DFT results

crystal, case, functional, remark, result
IrCl(CO)3(a) + SiI3(a) → Ir(CO)3(a) + SiClI3(a) step at the silicon-terminated (011) plane of IrSi (indexed with b < a < c), -, r2SCAN+rVV10//rev-vdW-DF2, this method puts whole depositions too far uphill, ΔE_rxn (species adsorbed separately) 1.03 eV
palladium–xenon neutral-atom pair in isolation, lowest-energy electronic solution found, scalar-relativistic r2SCAN, -, HOMO energy at 0.8 Å -2.39 eV; HOMO energy at 0.9 Å -2.02 eV; HOMO energy at 1 Å -3.83 eV; HOMO energy at 1.1 Å -5.04 eV; HOMO energy at 1.2 Å -5.88 eV; HOMO energy at 1.3 Å -6.52 eV
InP, "Nb_In defect, 1×10²⁰ cm⁻³ of defects in the +2 charge state, neglecting phonon-carrier scattering", PBEsol (partly with r2SCAN force constants) + T-matrix and Boltzmann transport, "the same calculation in r2SCAN missed its lab check on dopants that give free carriers; from a small supercell, whose images affect the defect strongly", average phonon-defect scattering rate at 0.5 THz due to the mass difference only 0.0022 ns⁻¹; average phonon-defect scattering rate at 1 THz due to the mass difference only 0.051 ns⁻¹; average phonon-defect scattering rate at 1.5 THz due to the mass difference only 0.64 ns⁻¹; average phonon-defect scattering rate at 2 THz due to the mass difference only 4.5 ns⁻¹; average phonon-defect scattering rate at 3 THz due to the mass difference only 1.2 ns⁻¹
N on O's site in amorphous In-Zn oxide (In:Zn = 1:3), "charge +1, as N bonded to an O, with O bonded to Zn at 1.90 Å, Zn at 2.09 Å, and N bonded to Zn at 1.99 Å, In at 2.17 Å, In at 2.24 Å", r2SCAN, a learned potential made the glass; the holes would rather be in the valence band, "O-N bond length 1.533 Å; highest local vibrational mode frequency of the defect (harmonic, frozen host) 764 1/cm; net atomic charge of that O from Bader analysis -0.89 e; net atomic charge of that N from Bader analysis -0.88 e"